{"compound": "zinc-blende AlSb(110) on top of monoclinic Zn3Mo2O9(001)", "method": "r2SCAN+rVV10 with HSE06 band edges", "valence offset (film less substrate) [eV]": 3.05, "conduction offset (film less substrate) [eV]": 0.204}
{"compound": "Pnma CaZrO3(100) on I-42m Cu2WS4(001)", "method": "r2SCAN+rVV10 with HSE06 band edges", "valence offset (film less substrate) [eV]": -0.974, "conduction offset (film less substrate) [eV]": 2.36}
{"compound": "cubic KMgF3(110) on top of cubic SiGe(110), coincidence cell 2", "method": "r2SCAN+rVV10 with HSE06 band edges", "valence offset (film less substrate) [eV]": -7.11, "conduction offset (film less substrate) [eV]": 1.68}
{"compound": "cubic KMgF3(100) on top of tetragonal BiOBr(001)", "method": "r2SCAN+rVV10 with HSE06 band edges", "valence offset (film less substrate) [eV]": -1.06, "conduction offset (film less substrate) [eV]": 5.95}
{"compound": "cubic RbCl(100) on top of orthorhombic GeAsSe(001)", "method": "r2SCAN+rVV10 with HSE06 band edges", "valence offset (film less substrate) [eV]": -1.26, "conduction offset (film less substrate) [eV]": 2.76}
{"compound": "Fm-3m RbCl(100) on Fm-3m BaS(100), fit 2", "method": "r2SCAN+rVV10 with HSE06 band edges", "valence offset (film less substrate) [eV]": -1.91, "conduction offset (film less substrate) [eV]": 1.32}
{"compound": "cubic ZnS(110) on top of pyrite-type RuTe2(110)", "method": "r2SCAN+rVV10 with HSE06 band edges", "valence offset (film less substrate) [eV]": -0.668, "conduction offset (film less substrate) [eV]": 2.03}
{"compound": "trigonal MgCl2(0001) on top of antifluorite Li2O(111)", "method": "r2SCAN+rVV10 with HSE06 band edges", "valence offset (film less substrate) [eV]": -4.15, "conduction offset (film less substrate) [eV]": -3.82}
{"compound": "rhombohedral NiCl2(0001) on top of rhombohedral InF3(01-12)", "method": "r2SCAN+rVV10 with HSE06 band edges", "valence offset (film less substrate) [eV]": 2.50, "conduction offset (film less substrate) [eV]": 0.300}
{"compound": "cubic In2O3(110) on top of SiC(110) [F-43m]", "method": "r2SCAN+rVV10 with HSE06 band edges", "valence offset (film less substrate) [eV]": -1.87, "conduction offset (film less substrate) [eV]": -1.49}
{"compound": "Fm-3m Rb2Se(110) on P-43m Cu3TaS4(110)", "method": "r2SCAN+rVV10 with HSE06 band edges", "valence offset (film less substrate) [eV]": 0.468, "conduction offset (film less substrate) [eV]": 0.252}
{"compound": "tetragonal ZrO2(001) on top of tetragonal CuGaS2(110), coincidence cell 2", "method": "r2SCAN+rVV10 with HSE06 band edges", "valence offset (film less substrate) [eV]": -3.03, "conduction offset (film less substrate) [eV]": 0.478}
{"compound": "trigonal SnS2(0001) on top of monoclinic SrSiO3(10-1)", "method": "r2SCAN+rVV10 with HSE06 band edges", "valence offset (film less substrate) [eV]": 0.847, "conduction offset (film less substrate) [eV]": -3.33}
{"compound": "trigonal MgI2(0001) on top of trigonal CaMg2As2(0001)", "method": "r2SCAN+rVV10 with HSE06 band edges", "valence offset (film less substrate) [eV]": -3.58, "conduction offset (film less substrate) [eV]": -1.28}
{"compound": "P42/mnm ZnF2(101) on P21212 As2SO6(001)", "method": "r2SCAN+rVV10 with HSE06 band edges", "valence offset (film less substrate) [eV]": -1.09, "conduction offset (film less substrate) [eV]": -0.653}
{"compound": "trigonal MgCl2(0001) on top of tetragonal CuBSe2(101)", "method": "r2SCAN+rVV10 with HSE06 band edges", "valence offset (film less substrate) [eV]": -3.82, "conduction offset (film less substrate) [eV]": 0.835}